Computed values

Crystal  Space group  Case  Method  Remark  Calculated band-gap energy [eV]  experimental value
Cu2ZnSnSSe3  No. 1  under uniaxial strain of -1.5% in the [001] direction  r2SCAN0  -  1.8  Cu2ZnSn(S0.25Se0.75)4 (alloy, kesterite, I-4): optical gap 1.1 eV (film, solar cell absorber, S/(S+Se) ratio by EDS, external quantum efficiency)
BaSb3  No. 14  at 4 GPa  HSE06  doubtful: the cell's symmetry or starting geometry may have kept it from a lower structure  0.0  -
W2NbGe2  No. 127  using the Hf2NbGe2 cell parameters  PBEsol  -  0.0  -
VF3  No. 221  magnetic ordering: 90° spiral  HSE06  doubtful: the cells may be in different spin or electronic states, so their differences needn't come from the stated change  2.4  -
Ni2Cu4Al  No. 160  -1.6% (0001) biaxial strain  HSE06  -  0.0  -
Sn4C5  C2/m  -  PBEsol  -  0.0  -
Au5Zn3  No. 123  at 20 GPa  HISS  -  0.0  -
Rh2MnIn  No. 123  parallel spins  PBEsol+SOC  -  0.0  -
LaPd4Al3  No. 12  -2% (0001) biaxial strain  HSE06  -  0.0  -
InGaP2  P3m1  -  SCAN  -  0.9  InGaP2 (phase not stated): band gap 1.83 eV (p-type)
NaLiSnTeO6  No. 146  -  DD-PBE0  -  5.9  -
Hg2Cd2S3Se  Pmm2  -  HSE06  -  1.0  -